DFT results

crystal  case  functional  remark  result
clean Si(111)-2×2 with adatoms  reaction Al(CH3)3(g) → Al(CH3)2* + CH3* (dissociative adsorption; Al(CH3)2 goes to the Si rest atom and CH3 to the Si adatom) at an adatom and the nearest rest atom (bare Si and bare Si), 1.54 nm² cell  RPBE//r²SCAN+rVV10  not checked against measurements  adsorption energy before reaction (negative if bound) -0.30 eV; reaction energy (from the separated reactants to the product) -1.46 eV
α-cristobalite SiO₂(101) surface with 4.9 single silanol groups/nm²  reaction O-GaCl2* + H2O → O-GaCl(OH)* + HCl (co-reactant's ligand exchange; following O-H* + GaCl3 → O-GaCl2* + HCl; the grafted Ga is bonded to one O and one OH of the surface), periodic cell with a 1.63 nm² cross section  RPBE//r²SCAN+rVV10  not checked against measurements  adsorption energy before reaction (negative if bound) -0.49 eV; reaction energy (from the separated reactants to the separated products) 0.40 eV; reaction energy (from the separated reactants to the adsorbed products, before desorption) 0.58 eV; desorption energy of the gaseous product -0.18 eV
Ge(111):Br (1 Br per top Ge)  etch step (*Ge)3GeBr + H(g) → (*Ge)2GeHBr + *Ge• (H• breaking the Ge-Ge back bond), periodic slab with a lateral area of 1.25 nm²  rev-vdW-DF2//r²SCAN+rVV10  not checked against measurements  adsorption energy before reaction (negative if bound) -0.09 eV; reaction energy (from the separated reactants to the product) -0.91 eV